With revPBE, we obtain for HfTiTa$_{2}$Si$_{8}$ (Cm, monoclinic) (remark: doubtful: it includes the strain energy of another functional's geometry) a formation energy referenced to the C2/m phases of TiTaSi$_{4}$ and HfTaSi$_{4}$ of 1.800 meV per atom.